Calculated properties

PBEsol + Boltzmann transport with a constant mean free path run on tetragonal Ru2YSi2 in I4/mmm, r2SCAN-relaxed structure (remark: not checked against measurements) finished: [ρ(B) − ρ(0)]/ρ(0) (orbital, B ⊥ J, mean of three axes, Bλ = 100 T nm) = 0.45 %, [ρ(B) − ρ(0)]/ρ(0) (orbital, B ⊥ J, mean of three axes, Bλ = 1000 T nm) = 17 %, relative resistivity change from orbital motion in a longitudinal magnetic field, averaged over three axes at Bℓ = 100 T nm = 0.18 %, relative resistivity change from orbital motion in a longitudinal magnetic field, averaged over three axes at Bℓ = 1000 T nm = 7.8 %
r2SCAN+SOC + Boltzmann transport with a constant mean free path run on monoclinic Pt2Ca2Ge in C2/c, r2SCAN-optimized geometry with lattice parameters b < c < a (remark: not checked against measurements) finished: [ρ(B) − ρ(0)]/ρ(0) (orbital, B ⊥ J, mean of three axes, Bλ = 100 T nm) = 1.7 %, [ρ(B) − ρ(0)]/ρ(0) (orbital, B ⊥ J, mean of three axes, Bλ = 1000 T nm) = 56 %, relative resistivity change from orbital motion in a longitudinal magnetic field, averaged over three axes at Bℓ = 100 T nm = 1.1 %, relative resistivity change from orbital motion in a longitudinal magnetic field, averaged over three axes at Bℓ = 1000 T nm = 34 %
HSE06 + Boltzmann transport with a constant mean free path run on cubic SnLu3C in Pm-3m, r2SCAN-relaxed structure (remark: not checked against measurements) finished: [ρ(B) − ρ(0)]/ρ(0) (orbital, B ⊥ J, mean of three axes, Bλ = 100 T nm) = 0.40 %, [ρ(B) − ρ(0)]/ρ(0) (orbital, B ⊥ J, mean of three axes, Bλ = 1000 T nm) = 17 %, relative resistivity change from orbital motion in a longitudinal magnetic field, averaged over three axes at Bℓ = 100 T nm = 0.061 %, relative resistivity change from orbital motion in a longitudinal magnetic field, averaged over three axes at Bℓ = 1000 T nm = 2.1 %
r2SCAN+SOC + Boltzmann transport with a constant mean free path run on orthorhombic Al5La4Br2 in Cmmm, crystal structure from r2SCAN, cell edges c, a, b in order of increasing length (remark: not checked against measurements) finished: [ρ(B) − ρ(0)]/ρ(0) (orbital, B ⊥ J, mean of three axes, Bλ = 100 T nm) = 3.7 %, [ρ(B) − ρ(0)]/ρ(0) (orbital, B ⊥ J, mean of three axes, Bλ = 1000 T nm) = 85 %, relative resistivity change from orbital motion in a longitudinal magnetic field, averaged over three axes at Bℓ = 100 T nm = 1.8 %, relative resistivity change from orbital motion in a longitudinal magnetic field, averaged over three axes at Bℓ = 1000 T nm = 28 %
r2SCAN+SOC + Boltzmann transport with a constant mean free path run on tetragonal Nb2La3N6 in I4/mmm, r2SCAN-relaxed structure (remark: not checked against measurements) finished: [ρ(B) − ρ(0)]/ρ(0) (orbital, B ⊥ J, mean of three axes, Bλ = 100 T nm) = 1.1 %, [ρ(B) − ρ(0)]/ρ(0) (orbital, B ⊥ J, mean of three axes, Bλ = 1000 T nm) = 41 %, relative resistivity change from orbital motion in a longitudinal magnetic field, averaged over three axes at Bℓ = 100 T nm = 0.53 %, relative resistivity change from orbital motion in a longitudinal magnetic field, averaged over three axes at Bℓ = 1000 T nm = 9.1 %
PBEsol + Boltzmann transport with a constant mean free path run on orthorhombic InNi2La in Pmma, r2SCAN-relaxed structure, b < a < c (remark: not checked against measurements) finished: [ρ(B) − ρ(0)]/ρ(0) (orbital, B ⊥ J, mean of three axes, Bλ = 100 T nm) = 2.3 %, [ρ(B) − ρ(0)]/ρ(0) (orbital, B ⊥ J, mean of three axes, Bλ = 1000 T nm) = 54 %, relative resistivity change from orbital motion in a longitudinal magnetic field, averaged over three axes at Bℓ = 100 T nm = 1.1 %, relative resistivity change from orbital motion in a longitudinal magnetic field, averaged over three axes at Bℓ = 1000 T nm = 20 %
r2SCAN+SOC + Boltzmann transport with a constant mean free path run on Ba5Al5Sn in P-6m2, r2SCAN structure (remark: not checked against measurements) finished: [ρ(B) − ρ(0)]/ρ(0) (orbital, B ⊥ J, mean of three axes, Bλ = 100 T nm) = 1.1 %, [ρ(B) − ρ(0)]/ρ(0) (orbital, B ⊥ J, mean of three axes, Bλ = 1000 T nm) = 32 %, relative resistivity change from orbital motion in a longitudinal magnetic field, averaged over three axes at Bℓ = 100 T nm = 0.25 %, relative resistivity change from orbital motion in a longitudinal magnetic field, averaged over three axes at Bℓ = 1000 T nm = 4.2 %
HSE06 + Boltzmann transport with a constant mean free path run on orthorhombic Ni2Lu3Ge3 in Cmcm, r2SCAN-optimized geometry with lattice parameters a < b < c (remark: not checked against measurements) finished: [ρ(B) − ρ(0)]/ρ(0) (orbital, B ⊥ J, mean of three axes, Bλ = 100 T nm) = 1.0 %, [ρ(B) − ρ(0)]/ρ(0) (orbital, B ⊥ J, mean of three axes, Bλ = 1000 T nm) = 28 %, relative resistivity change from orbital motion in a longitudinal magnetic field, averaged over three axes at Bℓ = 100 T nm = 0.22 %, relative resistivity change from orbital motion in a longitudinal magnetic field, averaged over three axes at Bℓ = 1000 T nm = 4.5 %
r2SCAN + Boltzmann transport with a constant mean free path run on B2 MgLu, r2SCAN-relaxed structure (remark: not checked against measurements) finished: [ρ(B) − ρ(0)]/ρ(0) (orbital, B ⊥ J, mean of three axes, Bλ = 100 T nm) = 0.88 %, [ρ(B) − ρ(0)]/ρ(0) (orbital, B ⊥ J, mean of three axes, Bλ = 1000 T nm) = 22 %, relative resistivity change from orbital motion in a longitudinal magnetic field, averaged over three axes at Bℓ = 100 T nm = 0.40 %, relative resistivity change from orbital motion in a longitudinal magnetic field, averaged over three axes at Bℓ = 1000 T nm = 5.7 %
r2SCAN+SOC + Boltzmann transport with a constant mean free path run on tetragonal Ga4La3Cl in I4/mcm, r2SCAN-relaxed structure (remark: not checked against measurements) finished: [ρ(B) − ρ(0)]/ρ(0) (orbital, B ⊥ J, mean of three axes, Bλ = 100 T nm) = 3.0 %, [ρ(B) − ρ(0)]/ρ(0) (orbital, B ⊥ J, mean of three axes, Bλ = 1000 T nm) = 88 %, relative resistivity change from orbital motion in a longitudinal magnetic field, averaged over three axes at Bℓ = 100 T nm = 0.63 %, relative resistivity change from orbital motion in a longitudinal magnetic field, averaged over three axes at Bℓ = 1000 T nm = 10 %
HSE06 + Boltzmann transport with a constant mean free path run on cubic Ru4LaP12 in Im-3, r2SCAN-relaxed structure (remark: not checked against measurements) finished: [ρ(B) − ρ(0)]/ρ(0) (orbital, B ⊥ J, mean of three axes, Bλ = 100 T nm) = 0.65 %, [ρ(B) − ρ(0)]/ρ(0) (orbital, B ⊥ J, mean of three axes, Bλ = 1000 T nm) = 23 %, relative resistivity change from orbital motion in a longitudinal magnetic field, averaged over three axes at Bℓ = 100 T nm = 0.47 %, relative resistivity change from orbital motion in a longitudinal magnetic field, averaged over three axes at Bℓ = 1000 T nm = 12 %
r2SCAN+SOC + Boltzmann transport with a constant mean free path run on Nb2Be17 in R-3m, r2SCAN structure (remark: not checked against measurements) finished: [ρ(B) − ρ(0)]/ρ(0) (orbital, B ⊥ J, mean of three axes, Bλ = 100 T nm) = 1.7 %, [ρ(B) − ρ(0)]/ρ(0) (orbital, B ⊥ J, mean of three axes, Bλ = 1000 T nm) = 45 %, relative resistivity change from orbital motion in a longitudinal magnetic field, averaged over three axes at Bℓ = 100 T nm = 1.1 %, relative resistivity change from orbital motion in a longitudinal magnetic field, averaged over three axes at Bℓ = 1000 T nm = 34 %